DFT results

ordered CdSe0.5Te0.5 in P3m1, trigonal
functional: r2SCAN
a: 4.488 Å
lattice parameter c: 7.344 Å
density: 5.591 g/cm³
mean nearest-neighbour (NN) spacing: 2.706 Å
min. internuclear distance: 2.659 Å